Computed values

compound, space group, method, formation energy [eV/atom]
Ge5C2F2, P21/m, r²SCAN+rVV10, -0.6